bridgmanite (MgO3Si), Sn-on-Si substitution (SnSi), 25% Sn doping
functional: evGW0@r2SCAN
calculated maximum gap around the Fermi energy: 7.391 eV
calculated HOMO-LUMO gap: 7.391 eV
experiment: undoped MgO3Si (enstatite, Pbca): band gap 8.8 eV (300 K, normal-incidence specular reflectance)

titanium gold gallium carbide Ti4AuGaC2 [P-6m2], (11-20) facet, 7.6 Å thin film
functional: GGA-PBEsol
density of states within about 0.2 eV of the Fermi energy: 0.721 states/eV per atom

CaMgP2SeTe5 [P1]
functional: rev-vdW-DF2
formation energy per atom: -0.47 eV/atom

Zr2Sn [P63/mmc], (10-10) surface, 8.7 Å film
functional: HISS
vacuum work function: 4.03 eV